Calculated properties

In (111) surface (space group Im$\bar{3}$m), d$_{slab}$ = 9.7 Å
functional: DFT-r2SCAN
γ$_{surf}$: 0.30 J/m²
experiment: In (I4/mmm): mean surface energy 0.63 J/m² (generally measured just below melting point)